Computed values

* aqueous-phase deprotonation step [Sb(C$_2$H$_4$NO$_2$)(OH)$_2$(H$_2$O)] → [Sb(C$_2$H$_4$NO$_2$)(OH)$_3$]⁻ + H⁺, ligand, in any protonation state: glycinate: ωB97M-V/C-PCM//B3LYP-D4 with no outer waters and a literature proton hydration energy (remark: the same calculation in ωB97M-V/SMD missed its lab check) pKa at 25 °C 9.8
* In-Ga-Zn oxide (amorphous, 2:2:1 metal atomic ratio), O atom (bonded to 1 In, 1 Ga and 1 Zn at 1.88 to 2.04 Å), pristine, quenched model 6: r²SCAN (remark: such values missed their lab check; a learned potential made the glass) quadrupole coupling C_Q of ¹⁷O 5.17 MHz, field-gradient asymmetry η 0.73
* gaseous CrO2HEt, name: ethylhydridodioxochromium: B2GP-PLYP-D3(BJ)//ωB97X-D3(BJ) (remark: not checked against measurements; the double hybrid and the other functionals disagree) vertical electron affinity -0.40 eV
* amorphous phase of InGaZnO$_4$ (3 K/ps quench), In atom (neighbours O at 2.08, 2.14, 2.15, 2.22, 2.24 and 2.30 Å; nearest metal Zn at 2.92 Å; 4.73 Å from the defect) at an O vacancy (charge +1; the missing O was bonded to 1 Ga and 2 Zn; nearest metals Ga at 1.8 Å, Zn at 2.1 Å, Zn at 2.1 Å, Zn at 3.2 Å and Zn at 3.5 Å): LAK on r²SCAN geometries (remark: a learned potential made the glass; this form is never the stable one in HSE06) net s spin on the atom (in its PAW sphere) 0.003 electrons, net p spin on the atom (in its PAW sphere) 0.000 electrons, net d spin on the atom (in its PAW sphere) 0.000 electrons
* hydroxylated α-Al2O3(0001), with 15.3 bridging OH per nm², band of the antisymmetric C-H stretch of CH3 bonded to Si (6 modes per cell) at the reacting site after the step O-H* + SiMe3(NMe2) → O-SiMe3* + HNMe2, 1.4 nm² cell: PBEsol (remark: not checked against measurements; the product may have lower forms) infrared intensity (per cell, field normal to the surface) 21 km/mol
* a-InGaO (In:Ga = 3:1), Ga atom (with a share of the trapped electrons; neighbours O at 1.86, 1.88 and 1.89 Å; nearest metal In at 2.74 Å; 1.31 Å from the defect) at an O vacancy holding one H (charge -1; as H on metal; the missing O was bonded to 3 In and 1 Ga; nearest metals Ga at 1.3 Å, In at 1.7 Å, In at 2.6 Å, In at 2.6 Å and In at 3.7 Å): HSE06 ΔSCF on r²SCAN geometries (remark: not checked against measurements; a learned potential made the glass; metals trap two of the electrons, and in HSE06 such forms are almost never as stable as charge +1; without the cell's charged background, about 0.2 eV higher per unit of positive charge) core-level Ga 2p binding-energy shift (relative to its element's mean in the defect-free film) -0.12 eV
* amorphous SiO2 with 4.1 OH per nm², reaction O-H* + SiHMe(OEt)2 → O-SiHMe(OEt)* + EtOH (first ligand exchange), 1.45 nm² cell: rev-vdW-DF2//r²SCAN+rVV10 (remark: not checked against measurements; one patch of a glass that a learned potential made) adsorption energy before reaction (negative if bound) -1.21 eV, reaction energy (from the separated reactants to the separated products) -0.65 eV, reaction energy (from the separated reactants to the separated products, at the best site found) -0.84 eV, reaction energy (from the separated reactants to the adsorbed products, before desorption) -1.16 eV, desorption energy of the gaseous product 0.51 eV
* Ru(0001), with a quarter layer of O in hcp hollows (2×2), reacted N2O (split into N2 (on Ru) and O (on Ru)), coverage 0.99 per nm²: r²SCAN on r²SCAN+rVV10 geometries (remark: other products may be lower) work function with the adsorbate 5.44 eV
* alpha-GaN, copper on the gallium site: HSE06 (remark: this method missed its lab check on levels) emission width at 300 K (electron capture at charge 0) 0.43 eV
* trigonal Pt$_2$Ga$_3$ (P-3m1): r²SCAN + Boltzmann transport with electron-phonon scattering (remark: this method missed its lab check) phonon-limited resistivity at 295 K (along a) 18.5 μΩ cm, phonon-limited resistivity at 295 K (along c) 41.3 μΩ cm, phonon-limited resistivity at 295 K (from the conductivity's mean over directions) 22.7 μΩ cm, electron mean free path at 295 K, as ρλ over the phonon-limited resistivity 6.78 nm
* amorphous HfO$_2$ with an OH coverage of 6.7 nm⁻², etch step HF(g) → F (on 1 Hf) + H (on 1 O) (HF splitting its H-F bond, starting over Hf and O), cell area 1.19 nm²: ωB97M-V//r²SCAN+rVV10 (remark: not checked against measurements; one patch of a glass that a learned potential made) activation barrier (from the adsorbed state) 0.23 eV, transition-state energy (relative to the separated reactants) -0.56 eV, reverse barrier 0.44 eV
* NH$_3$ adsorbed on fluorinated monoclinic ZrO$_2$(001) with 7.5 bridging F per nm², molecularly adsorbed at 0.93 per nm²: RPBE-D3//r²SCAN+rVV10 (remark: not checked against measurements) adsorption energy (negative if bound) -1.26 eV